First-principles data

At the r2SCAN level, AgScS₂ (R3̄m) shows a net magnetic moment μ of 0.00 Bohr magnetons per atom.
At the PBE level, BaCuZn₃P₃ (Cmc2₁) shows a net magnetic moment μ of 0.00 Bohr magnetons per atom.
According to r2SCAN, BaIrSnF (P4/nmm) has a net magnetic moment μ of 0.00 Bohr magnetons per atom.
According to r²SCANh, Ac₃BN₄ (R3̄c) has a net magnetic moment μ of 0.00 Bohr magnetons per atom.
According to r2SCAN, Ti2NiC2 (I4/mmm) has a net magnetic moment μ of 0.00 Bohr magnetons per atom.
According to r²SCAN+rVV10, Ag₂ZnI₄ (I4̄) has a net magnetic moment μ of 0.00 Bohr magnetons per atom.
At the r2SCAN level, LaFe₁₂ (I4/mmm) shows a net magnetic moment μ of 2.35 Bohr magnetons per atom.
At the r2SCAN level, Na₂CdSnTe₄ (I4̄2m) shows a net magnetic moment μ of 0.00 Bohr magnetons per atom.
At the PBE level, LuFe₄Al₈ (I4/mmm) shows a net magnetic moment μ of 0.00 Bohr magnetons per atom.
According to r2SCAN, LiCuNbO4 (C2/c) has a net magnetic moment μ of 0.00 Bohr magnetons per atom.
At the r2SCAN level, CeU₄N₅ (R3̄m) shows a net magnetic moment μ of 0.00 Bohr magnetons per atom.
According to r²SCAN+rVV10, Ta8TeBr (Amm2) has a net magnetic moment μ of 0.00 Bohr magnetons per atom.
In the lab, CuCr2O4 (I41/amd) shows a saturation moment per atom of 0.071 μB (tetragonal spinel (c/a < 1), approximate). At the r²SCAN+rVV10 level, tetragonal spinel CuCr₂O₄ shows a net magnetic moment μ of 0.00 Bohr magnetons per atom.
At the PBE level, GdPt₂Pb (P6₃/mmc) shows a net magnetic moment μ of 0.00 Bohr magnetons per atom.
At the PBE level, BaHfCl₆ (Fddd) shows a net magnetic moment μ of 0.00 Bohr magnetons per atom.
At the r²SCAN+rVV10 level, CsSbBr6 (R-3m) shows a net magnetic moment μ of 0.00 Bohr magnetons per atom.
According to r²SCAN+rVV10, Tl₂Te (P3̄m1) has a net magnetic moment μ of 0.00 Bohr magnetons per atom.
According to r²SCAN+rVV10, Y₂CSe (R3̄m) has a net magnetic moment μ of 0.00 Bohr magnetons per atom.
According to PBE, LuTa₃B₆ (Amm2) has a net magnetic moment μ of 0.00 Bohr magnetons per atom.
At the PBE level, SrNiGe (Pnma) shows a net magnetic moment μ of 0.00 Bohr magnetons per atom.
At the r2SCAN level, NaNbO₃ (I4̄2d) shows a net magnetic moment μ of 0.00 Bohr magnetons per atom.
According to r2SCAN, LaNiSn (Pnma) has a net magnetic moment μ of 0.00 Bohr magnetons per atom.
According to r²SCAN+rVV10, BaAu₂Te₂ (Pnma) has a net magnetic moment μ of 0.00 Bohr magnetons per atom.
At the r²SCAN+rVV10 level, CsFeI₃ (P6₃/mmc) shows a net magnetic moment μ of 0.00 Bohr magnetons per atom.
According to PBEsol, Mo₃S₂Cl₆ (Cm) has a net magnetic moment μ of 0.00 Bohr magnetons per atom.
At the r2SCAN level, Ba₂NiNbO₆ (R3̄m) shows a net magnetic moment μ of 0.00 Bohr magnetons per atom.
According to r2SCAN, high-temperature cubic RbClO₄ has a net magnetic moment μ of 0.00 Bohr magnetons per atom.
At the r²SCAN+U+rVV10 level, MnMoCl₆ (R3̄) shows a net magnetic moment μ of 0.38 Bohr magnetons per atom.
According to PBE, Mn₄Ni₃Sb₄ (P4̄3m) has a net magnetic moment μ of 1.44 Bohr magnetons per atom.
According to r2SCAN, V2OsSi (Ama2) has a net magnetic moment μ of 0.00 Bohr magnetons per atom.
According to r²SCAN+rVV10, Cs₂Cd₃SnAs₄ (Ibam) has a net magnetic moment μ of 0.00 Bohr magnetons per atom.
At the r2SCAN level, Er2Co3Al9 (Cmcm) (remark: 4f moments left out) shows a net magnetic moment μ of 0.00 Bohr magnetons per atom.